Calculated properties

| Compound | Space group | Functional | Result |
|---|---|---|---|
| Cu2 Pt1 Sn8 | #12 | r2SCAN | principal component of the electric field gradient at the platinum site 3.48 ×10²¹ V/m²; platinum electric field gradient (EFG) asymmetry parameter 0.35; copper electric field gradient (EFG) asymmetry parameter 0.19 |
| Ag1 Au1 C2 Zr4 | #38 | r2SCAN | principal component of the electric field gradient at the gold site 18.2 ×10²¹ V/m²; gold electric field gradient (EFG) asymmetry parameter 0.40; abs(CQ) for Au 240 MHz; highest Au NQR frequency 123 MHz |
| Au1 Bi6 O12 | #148 | r2SCAN | principal component of the electric field gradient at the gold site 2.11 ×10²¹ V/m²; gold electric field gradient (EFG) asymmetry parameter 0.00 |
| Au1 Pt3 Sn4 Sr2 | #115 | r2SCAN | principal component of the electric field gradient at the gold site 3.29 ×10²¹ V/m²; gold electric field gradient (EFG) asymmetry parameter 0.00 |